Calculated properties

## TiN(111), with a full layer of O in the places of the next N, and H on one O in three, Cl atom (in Cl3Ti; bonded to Ti; one of 3 alike) of the adsorbed product of the step O-H* + TiCl4 → O-TiCl3* + HCl, coverage 1.08 per nm²
r²SCAN+rVV10 results
remark: an idealized termination; the product may have lower forms
bonded Cl–Ti distance: 2.22 Å
z coordinate relative to the highest non-hydrogen atom of the slab without adsorbate: 2.6 Å

## HfO2(-111) (monoclinic, clean surface), Cl atom (in Cl3Ti; bonded to Ti) of the adsorbed product of the step TiCl3* → TiCl2* + Cl* (earlier: TiCl4 dissociates at its bond to Cl), at a coverage of 0.76/nm²
r²SCAN+rVV10 results
remark: the product may have lower forms
bonded Cl–Ti distance: 2.21 Å
z coordinate relative to the highest non-hydrogen atom of the slab without adsorbate: 3.4 Å

## AlN(10-10) with one NH2 on each surface Al atom and one H on each surface N atom, Cl atom (bonded to Ti; one of 4 alike) of intact adsorbed TiCl4, at a coverage of 1.08/nm²
r²SCAN+rVV10 results
bonded Cl–Ti distance: 2.24 Å
z coordinate relative to the highest non-hydrogen atom of the slab without adsorbate: 3.1 Å

## bare amorphous Al2O3, Cl atom (bonded to Ti, and to Al of the surface; one of 2 alike) of intact adsorbed TiCl4, coverage 0.90 per nm²
r²SCAN+rVV10 results
remark: one small patch, and a learned potential made the glass; at best metastable, as a reacted form is lower
bonded Cl–Ti distance: 2.52 Å
length of the Cl-Al bond to the substrate: 2.22 Å
z coordinate relative to the highest non-hydrogen atom of the slab without adsorbate: 1.6 Å